DFT results

Within r²SCAN, K$_3$AgH$_4$ (Imm2) is found to have a m$_e$* of 0.70 m0.

Rb$_2$PbSe$_2$ (Ibam) (on the lattice of Rb2PbTe2) was studied in GGA-PBEsol, where its m$_e$* equals 1.32 m0.

Within r²SCAN, NaSc2AsO6 (R3) is found to have a m$_e$* of 0.92 m0.

Ba$_3$Lu$_2$O$_6$ (I4/mmm) was studied in LAK (remark: doubtful: the cell isn't fully relaxed), where its m$_e$* equals 1.15 m0.

Within sX-LDA, ordered CdTe$_{0.5}$S$_{0.25}$Se$_{0.25}$ (Cm) is found to have a m$_e$* of 0.10 m0.

Within TASK, post-perovskite magnesium metagermanate (+0.5% biaxial strain in the (001) plane) is found to have a m$_e$* of 0.36 m0.

LiTaPtZn (F-43m) was studied in N12, where its m$_e$* equals 0.34 m0.

Within r²SCAN, Mg$_5$ZnSe$_3$Te$_3$ (P3m1) (+1.5% biaxial strain in the (11-20) plane, other dimensions held) is found to have a m$_e$* of 0.19 m0.

Within GGA-PBEsol, MgIn$_2$HfO$_6$ (R-3) is found to have a m$_e$* of 0.32 m0.

CaTlInPbCl6 (R3) (on the lattice of CaTlInPbBr6) was studied in GGA-PBEsol, where its m$_e$* equals 0.95 m0.

Within PBEsol+D3, ordered Ga$_{0.375}$Al$_{0.625}$P$_{0.125}$As$_{0.875}$ (R3m) (at 1.5 GPa) is found to have a m$_e$* of 0.33 m0.

Ge2H6O2S (Cmcm) (-1.5% uniaxial strain along [010]) was studied in TPSS, where its m$_e$* equals 0.82 m0.

Within r²SCAN+D3(BJ)-ATM+SOC, C$_{10}$H$_{14}$O$_4$Pt (P-1) (at 4 GPa) is found to have a m$_e$* of 2.04 m0.

Within GGA-PBEsol, HfO2 (Pca21) is found to have a m$_e$* of 1.91 m0.

Within PBEsol+D3(BJ), A-lanthanum(III) oxide (+4.5% shear strain between [1-100] and [0001]) (remark: doubtful) is found to have a m$_e$* of 1.26 m0.

LiLa$_2$FeO$_6$ (R-3) was studied in GGA-PBEsol (remark: not the ground state), where its m$_e$* equals 1.09 m0.

Within LDA, Zn$_2$OCl$_2$ (Fddd) is found to have a m$_e$* of 0.30 m0.

ordered Ba$_{0.5}$Sr$_{0.5}$Cl$_2$ (P4/mmm) was studied in PBEsol+D3 (remark: doubtful), where its m$_e$* equals 0.71 m0.

Within GFN1-xTB (tight binding), karrooite (MgTi2O5) (Cmcm) (remark: doubtful) is found to have a m$_e$* of 2.26 m0.

ZnBi$_2$S$_4$ (P-3m1) was studied in r²SCAN+D3(BJ) (remark: doubtful: the gap is so narrow that the bands may be inverted), where its m$_e$* equals 0.64 m0.

SrZnGe$_2$O$_6$ (R-3) was studied in mBJ, where its m$_e$* equals 0.51 m0.

KRb5Cu2Br4 (C2/m) was studied in GGA-PBEsol (remark: doubtful), where its m$_e$* equals 0.74 m0.

Within r²SCAN, caesium silver bismuth chloride double perovskite (Fm-3m) (-0.75% biaxial strain in the (001) plane) is found to have a m$_e$* of 0.38 m0.

Within GLLB-SC, Mg$_3$Ga$_2$P$_4$ (C2/c) (at 6 GPa) is found to have a m$_e$* of 0.36 m0.

Measurements on HgS (sphalerite, F-43m) find an electron mass of 0.045 m_e. cinnabar (HgS) (P3221) was studied in r²SCAN+D3(BJ), where its m$_e$* equals 0.59 m0.

CaTl2Se2O8 (R-3m) was studied in HSE (remark: doubtful), where its m$_e$* equals 1.13 m0.

Within r²SCAN, Sr2HFBr2 (P-4m2) (with the lattice vectors of Ba2HFBr2) is found to have a m$_e$* of 0.54 m0.

Sr$_2$Ca$_2$AsBiO (I4mm) (+3% biaxial strain in the (110) plane, other dimensions held) was studied in r²SCAN, where its m$_e$* equals 0.25 m0.

ordered CuTe$_{0.25}$Se$_{0.25}$S$_{1.5}$ (P1) was studied in GGA-PBEsol (remark: doubtful: it relaxed to a cell whose proportions differ from the given one's by over 8%), where its m$_e$* equals 0.61 m0.

magnesium orthostannate (Mg$_2$SnO$_4$) (C2/m) (-0.75% uniaxial strain along [100]) was studied in MVS, where its m$_e$* equals 0.33 m0.

PbMg$_7$S$_6$Se$_2$ (P3m1) (on the lattice of CdMg7S6Se2) was studied in r²SCAN+rVV10, where its m$_e$* equals 1.23 m0.

Within r²SCAN, ordered LiMg$_{0.5}$Cd$_{0.5}$N (R3m) is found to have a m$_e$* of 0.16 m0.